Within r2SCAN+U, monoclinic Sr5Ca3CoFe7O24 in Cm, #8 is found to have an average Bader charge of Sr of 1.62 e, an average Bader charge of Ca of 1.64 e, an average Bader charge of Co of 1.77 e, an average Bader charge of Fe of 1.97 e and an average Bader charge of O of -1.19 e.
Ca3Ag5Ga6 in Immm was studied in r2SCAN, where its resistivity × MFP, worst axis equals 27.8 ×10⁻¹⁶ Ω m².
Within r2SCAN+U+rVV10, triclinic C2H14F4N2O2V in P-1, #2 is found to have an energy above the convex hull of 61 meV/atom and a mass per unit volume of 1.93 g/cm3.
orthorhombic Sc5HfIn2 in Pbam, #55 was studied in r2SCAN, where its electronic density of states N(E_F) with SO coupling equals 0.69 per eV per atom.
Pd6CuSn2 in P42/mnm was studied in r2SCAN, where its Sn 5p PDOS per atom integrated over occupied states equals 2.6 and its Sn 5p-band center vs. E_F (occupied states) equals -4.12 eV.
Within r2SCAN, orthorhombic Y6Ir5Ag in Immm, #71 is found to have an Y 4d PDOS per atom integrated over occupied states of 2.1, an Y 4d-band center vs. E_F (occupied states) of -2.76 eV, an Ir 5d PDOS per atom integrated over occupied states of 8.1, an Ir 5d-band center vs. E_F (occupied states) of -2.53 eV, an Ag 4d PDOS per atom integrated over occupied states of 9.7 and an Ag 4d-band center vs. E_F (occupied states) of -5.60 eV.
Within r2SCAN, SrCoGa4 in Pmma is found to have an absorptive part of the interband relative permittivity at 0.5 eV of 27, an absorptive part of the interband relative permittivity at 0.75 eV of 20, an absorptive part of the interband relative permittivity at 1 eV of 20, an absorptive part of the interband relative permittivity at 1.25 eV of 29, an absorptive part of the interband relative permittivity at 1.5 eV of 34 and an absorptive part of the interband relative permittivity at 2 eV of 26.
Within r2SCAN, tetragonal CaFeCoAs2 in I-4m2, #119 is found to have a shear modulus G of 29.7 GPa, an elastic modulus of 76.9 GPa, a Poisson coefficient of 0.30, a mass per unit volume of 5.74 g/cm3, a bulk modulus (K) of 56.8 GPa and an elastic anisotropy index Aᵁ of 1.5.
Within r2SCAN, orthorhombic Ni5Pt6Ge in Immm, #71 is found to have a magnetization M of 0.49 μ_B/atom.
Within r2SCAN shifted to the HSE06 gap, orthorhombic cesium tin fluoride (CsSnF3) in Pnma, #62 is found to have a long-wavelength limit of the optical refractive index n_∞ of 1.66, an optical dielectric constant of 2.77, an index of refraction at 589 nm of 1.70, a Δn (long-wavelength limit) of 0.065, a refractive-index anisotropy at 589 nm of 0.081 and an Abbe coefficient of 25.
tetragonal PtRhO4 in I41md, #109 was studied in r2SCAN, where its volume equals 10.6 Å³ per atom.
tetragonal FeNi2ZnC in P4/mmm, #123 was studied in r2SCAN, where its 400–700 nm absorption cross section per volume of a sphere in water in the small-particle limit equals 18 μm²/μm³ and its 700–1350 nm absorption cross section per volume of a sphere in water in the small-particle limit equals 4.3 μm²/μm³.
Within r2SCAN+rVV10 shifted to the HSE06 gap, rhombohedral Bi2SnSe4 in R-3m, #166 is found to have a long-wavelength limit of the optical refractive index n_∞ of 4.45, an optical dielectric constant of 19.8, an index of refraction at 589 nm of 5.48, a Δn (long-wavelength limit) of 0.168, a refractive-index anisotropy at 589 nm of 0.394 and a photon energy at which the direct absorption coefficient reaches 1 μm⁻¹ of 1.13 eV.
Within r2SCAN, tetragonal LiBeP in P4/nmm, #129 is found to have a bulk elastic modulus of 64 GPa.
hexagonal NbMoRh6 in P-6m2, #187 was studied in r2SCAN, where its shear modulus G equals 143 GPa, its elastic modulus equals 368 GPa, its Poisson coefficient equals 0.29, its mass per unit volume equals 11.8 g/cm3, its bulk modulus (K) equals 285 GPa and its elastic anisotropy index Aᵁ equals 0.10.
Within r2SCAN+rVV10, triclinic CuTiPS5 in P-1, #2 is found to have an E_f of -0.79 eV atom⁻¹.